Simulation summary

| crystal | system | method | remark | result |
|---|---|---|---|---|
| gas-phase abstraction Ni(acac)2 + Cl → Ni(CH3C(O)CHC(CH2)O)(acac) + HCl | acac: acetylacetonate | ωB97X-D3(BJ) | a ground state's spin is unsure | charge on Ni in the first product from Hirshfeld population analysis 0.42 e |
| gas-phase abstraction Ni(tmeda)Cl2 + SiH3 → Ni(tmeda)Cl + SiH3Cl | tmeda: tetramethylethylenediamine | ωB97X-D3(BJ) | - | charge on Ni in the first product from Hirshfeld population analysis -0.02 e; interatomic distance R(Si-Cl) of the newly created bond in the second product 2.05 Å; Mayer bond order of the second product's new silicon–chlorine bond 1.13; Hirshfeld partial charge q(Si) in the second product 0.34 e |